Calculated properties

* orthorhombic InAl2Sb3 (Imm2), carriers: electrons: full matrix elements in PBEsol, on HSE06's bands electron mobility calculated with full electron–phonon matrix elements 710 cm2/V·s
* tetragonal FeB2O4 (I-4): r2SCAN+U G-modulus 76 GPa, Young's modulus 201 GPa
* rhombohedral Ti5ON4 (R-3m), spin-orbit: if heavy: anisotropic Eliashberg theory in r2SCAN Tc (anisotropic Eliashberg, r2SCAN, any SOC correction included) 24.3 K
* Na2BiSbS4 (P21/m): r2SCAN, of the electrons alone, at long wavelengths optical anisotropy Δn 0.767, refractive index n 2.754
* monoclinic diindium triselenide (Cm): r2SCAN+rVV10 formation energy from the elements -0.7 eV/atom [experiment: In2Se3 (SOL-A): formation enthalpy = -78 kcal/mol (298 K)]
* rhombohedral Ni2PdPtO6 (R3): r2SCAN+U calculated bandgap 1.6 eV
* tetragonal ThOBr (P4/nmm): r2SCAN+rVV10 formation energy from the elements -2.8 eV/atom
* cubic Nb13Ge3 (3 1 1) (Fm-3): r2SCAN meta-GGA surface formation energy 2.3 J/m2
* cubic BeAl3 (Pm-3m): DFT (PBEsol) formation energy from the elements 0.2 eV/atom
* tetragonal niobium tetrafluoride (I4/mmm), temperature: 300: r2SCAN+rVV10 Γ_4ph/Γ_total of heat-carrying phonons at room temperature (r2SCAN, BTE) 30.9 %, cutoff MFP giving half of the total lattice thermal conductivity at room temperature by the BTE with the r2SCAN meta-GGA 4.4 nm
* triclinic BiAsO3 (P-1): r2SCAN meta-GGA r2SCAN electronic dielectric constant 5.09
* ZrSn2O6 (P-31m): r2SCAN meta-GGA formation energy from the elements -2.4 eV/atom
* tetragonal K2CuNpO6 (I4/m): r2SCAN+U G-modulus 31.7 GPa, Young's modulus 80.4 GPa
* K2Ba6Cd7Sn9Ge30 (R3), (01-12) surface: r2SCAN+rVV10 (remark: may be polar) surface formation energy 0.8 J/m2
* tetragonal Be2SeS (P-4m2): Boltzmann equation in the hybrid HSE06 fractional contribution of the wave-like channel to κph at room temperature (BTE, HSE06 force constants) 0.08 %, max-to-min anisotropy ratio of the phonon thermal conductivity at room temperature from HSE06 BTE calculations 1.39, lattice thermal conductivity along the least conductive direction at room temperature (BTE, HSE06) 66.74 W m-1 K-1, HSE06 mean relative line width of the phonon modes at room temperature from the Peierls-Boltzmann equation 0.24 %, Tr(κph)/3 at room temperature at the HSE06 level 84.0 W m-1 K-1
* Zn2SiO4 (I-42d), temperature: 300: r2SCAN meta-GGA largest eigenvalue of κ_lat (r2SCAN, phonon BTE, T = 300 K) 11.00 W m-1 K-1, mean κ_lat at room temperature with no phonon–isotope scattering (r2SCAN phonon BTE) 10.72 W m-1 K-1, Γ_4ph/Γ_total of heat-carrying phonons at room temperature (r2SCAN, BTE) 6.7 %, cutoff MFP giving half of the total lattice thermal conductivity at room temperature by the BTE with the r2SCAN meta-GGA 78.8 nm, phononic thermal conductivity κph parallel to the crystallographic a axis at room temperature from the BTE at the r2SCAN level 10.19 W m-1 K-1, κ_lat,b (300 K, BTE, r2SCAN) 10.19 W m-1 K-1